r2SCAN+U predicts that Co2GaF7 in No. 18 has a density ρ of 4.69 g/cm3 and a formation energy with respect to competing phases of 14 meV per atom.
r²SCAN gives ordered Rb0.75K0.25BF4 in No. 11 a density ρ of 3.02 g/cm3, a formation energy with respect to competing phases of 1 meV per atom and a cohesive energy of 5.00 eV atom⁻¹.